CuAu-I-type Ga$_{2}$SbAs by r²SCAN => band edge's slope at 300 K (conduction edge at a fixed lattice) -0.07 meV/K, band edge's zero point shift (conduction edge at a fixed lattice) -8 meV, band edge's shift at 300 K (conduction edge at a fixed lattice) -24 meV
orthorhombic HgZnS$_{2}$ (Pmc2$_{1}$) by r²SCAN => largest longitudinal e 0.46 C/m², largest longitudinal d 7.2 pC/N, largest shear d 14.2 pC/N, size of hydrostatic d 1.7 pC/N, largest longitudinal g 54.4 mV m/N, largest thickness coupling k2 1.4 %
YCuSeS (P3m1) by r²SCAN => highest phonon frequency 345 cm-1, highest longitudinal phonon frequency at gamma 345 cm-1, mean phonon frequency 162 cm-1, Debye temperature of the mean phonon frequency 311 K, widest phonon gap 30 cm-1, zero point energy 30.2 meV/atom
tetragonal InGeWO$_{6}$ (P4$_{2}$nm) by r2SCAN+U => rms displacement at 298 K (O, c) 0.063 Å, rms displacement at 298 K (O, perpendicular to c) 0.072 Å